Computed values

Compound	Space group	System	Functional	Remark	Result	lab value
(101) tetragonal SrNi2As2 surface	I4/mmm, tetragonal	film thickness 7.6 Å	PBEsol	-	DOS near EF (about ±0.2 eV) 0.591 states/eV per atom	-
KNbO3	P4mm	-	HSE06	-	calculated band gap 2.90 eV	-
alpha-SnO	P4/nmm	Sb substituting for Sn, 6.25% Sb	rev-vdW-DF2	-	a-axis lattice constant 3.836 angstrom; c-axis lattice parameter 4.747 angstrom; ⟨d⟩ from the doped site to its 4 NNs 2.127 angstrom; relative change in mean atomic volume -2.543 %	-
(11-20) trigonal ordered Ga0.5Al0.5N surface	P3m1, trigonal	film thickness 9.4 Å	PBEsol	-	ionisation energy 5.87 eV	-
(001) orthorhombic ZrNbP surface	Pnma, orthorhombic	film thickness 16.5 Å	PBEsol	-	surface formation energy 2.28 J/m²	-
cubic ordered HgTe0.25Se0.75	P-43m, cubic	-	SevenNet-l3i5 (machine-learned potential)	-	VRH shear modulus G 11.91 GPa; Hill Young's modulus EH 32.57 GPa; largest normal-mode wavenumber at the simulation cell's Brillouin-zone center 153.9 cm-1; mixing energy relative to HgTe and HgSe in the F-43m structure 10.91 meV per atom; νH 0.367; isotropic aggregate VP 2.756 km/s	-
(110) chalcopyrite-type LiPN2 surface	-	film thickness 9.7 Å	LDA	-	ionisation energy 6.38 eV	-
ordered Sn0.5Ge0.5Te0.25Se0.75	-	2D sheet	r²SCAN	doubtful: it includes the strain energy of another functional's geometry	E_f -0.15 eV per atom	-
rhombohedral manganese sulfide	R-3m, rhombohedral	As(S), sublattice concentration 1/14	LDA	doubtful	net μ_spin per cell 0.004 μB; maximum spin magnetic moment on a single atom 4.338 μB	-
rhombohedral Li4NiHg2Sn	R3m, rhombohedral	Cu(Ni), sublattice concentration 1/4	PET-OMat-S (machine-learned potential)	-	substitution energy E_sub -0.05 eV	-
trigonal Si3Ge2Sn	P3m1, trigonal	In(Si) (next to 1 Ge and 3 Si), sublattice concentration 1/12	rev-vdW-DF2	-	calculated energy separation between the highest filled and lowest empty states 0.000 eV	-
rhombohedral ordered Ga0.5Al0.5ScO3	R3, rhombohedral	-	SevenNet-0 (machine-learned potential)	-	single-crystal elastic constant C44 77.04 GPa; largest normal-mode wavenumber at the simulation cell's Brillouin-zone center 655.9 cm-1; mixing energy relative to GaAl3O6 and GaSc3O6 in the R3 structure 16.94 meV per atom; νH 0.305; isotropic aggregate VP 7.989 km/s; shear sound speed (polycrystalline) 4.232 km/s	-
rock-salt lithium fluoride	-	-	r²SCAN	-	a-axis lattice constant 3.990 angstrom; theoretical density 2.712 g/cm³; nearest-neighbor distance averaged over all atoms 1.995 angstrom; F–neighbour distance averaged over the 6 closest atoms 1.995 angstrom	a = 4.017 Å (cubic, 298 K), density = 2.64 g/cm³ (NaCl type)
rhombohedral YSc4N5	R-3m, rhombohedral	C(N) (site 2 of 3), sublattice concentration 1/15	PET-OMat-S (machine-learned potential)	-	substitution energy E_sub 3.75 eV	-
(100) orthorhombic Fe3Co surface	Pmma, orthorhombic	film thickness 7.9 Å	PBEsol	-	DOS near EF (about ±0.2 eV) 0.809 states/eV per atom; spin polarization near the Fermi level -33.20 %; maximum spin magnetic moment on a single atom 2.736 μB	-
monoclinic ordered W0.5Mo0.5Si2	C2/m, monoclinic	-	r²SCAN	-	DOS near EF (about ±0.2 eV) 0.070 states/eV per atom	-
orthorhombic ZnSiN2	Pna21	(100) surface, 13.1 Å film	HSE06@PBE	-	calculated smallest valence-to-conduction band gap at the same k-point 3.541 eV	-
monoclinic Si5C3Ge2	Cm, monoclinic	Ga(Si) (site 5 of 5), 20% Ga-doped	r²SCAN	doubtful	d_avg (doped site to nearest atom) 1.995 angstrom	-
monoclinic ordered Sn0.5Ge0.5S	P2_1/m, monoclinic	2D sheet, 1 layer thick	rev-vdW-DF2	-	ionisation energy 5.01 eV	-
orthorhombic ordered Zr0.2Ti0.8N	Immm, orthorhombic	-	PBEsol	-	E_f -1.91 eV per atom	-
(11-20) trigonal ordered AlP0.5Sb0.5 surface	P3m1, trigonal	film thickness 8.2 Å	PBE	-	ionisation energy 5.19 eV	-
TiSi2-type RuAl2	-	Zn(Al), sublattice concentration 1/16	r²SCAN	-	calculated energy separation between the highest filled and lowest empty states 0.000 eV	-
tetragonal ordered HgTe0.5Se0.5	P-4m2, tetragonal	H(i)^0, cell size N_atoms = 32	r²SCAN	-	calculated energy separation between the highest filled and lowest empty states 0.000 eV	-
trigonal In2AlPAs2	P3m1, trigonal	-	HSEsol	-	calculated band gap 1.04 eV	-